Computed values

SevenNet-0 (machine-learned potential) gives RuFe$_2$Ni [P4/mmm] (remark: without LO-TO splitting) a highest zone-center phonon frequency of 243 cm⁻¹.
Stillinger-Weber (force field) predicts that ordered Hg$_{0.5}$Zn$_{0.5}$Se$_{0.5}$Te$_{0.5}$ [P3m1] (remark: without LO-TO splitting) has a highest zone-center phonon frequency of 306 cm⁻¹.
SevenNet-0 (machine-learned potential) predicts that Co$_3$NiB$_2$ [Fmm2] (remark: without LO-TO splitting) has a highest zone-center phonon frequency of 515 cm⁻¹.
PBEsol predicts that ZrWC [P3m1] (remark: without LO-TO splitting) has a highest zone-center phonon frequency of 632 cm⁻¹.